Computed values

r²SCAN+rVV10 predicts that a Sn dopant on a vanadium site (Sn_{V}) in trirutile VTa2O6 (1 in 4) (remark: not the ground state) has a substitution energy of 4.12 eV.
SG4 gives a neutral Ta-on-Al antisite (Ta_{Al}) in AlTa3B8 (space group #191) (48-atom cell) a density of states within about 0.4 eV of the Fermi level of 0.269 states/eV per atom.
LDA gives GaCu8Si2 (space group #71) a density of states within about 0.4 eV of the Fermi level of 0.263 states/eV per atom.
r2SCAN predicts that neutral interstitial H (H_{i}) in ZnCd2SSe2 (space group #156) (36-atom cell) has a largest shift of a host atom of 0.582 Å.
MACE-MPA-0 (machine-learned potential) gives the (11-20) surface of SrCaPtAl (space group R3m) (8.6 Å film) a surface energy of 0.60 J/m².
PET-OMAD-S (machine-learned potential) predicts that a neutral Te vacancy (V_{Te}) (6-fold site) in Bi2Ba2O2Te3 (space group #12) (27-atom cell, from the pure elements) has a defect formation energy of 1.83 eV.
PBEsol gives Ge7Si4C (space group #8) a density of states within about 0.4 eV of the Fermi level of 0.097 states/eV per atom.
MACE-MPA-0 (machine-learned potential) gives S substituting for Ge in zinc-blende SiGe (space group F-43m) (1 in 27) a substitution energy of 0.70 eV.
r²SCAN+D3(BJ) predicts that a 2D form of TiZr2Te6 (space group #12) (1 layer) has an energy of formation of -0.86 eV per atom.
PBEsol predicts that SnGe4SSe4 (space group #160) has a hole mass (harmonic mean over directions) of 0.239 m_e.
vdW-DF-C09 predicts that Al2CuRu (space group #225) (remark: doubtful: it includes the strain energy of another functional's geometry) has an energy of formation of -0.41 eV per atom.
PBEsol predicts that a (11-20)-oriented slab of WTa2ZrC4 (about 8 Å thick, with Hf for the outermost Ta) has a work function of 3.54 eV.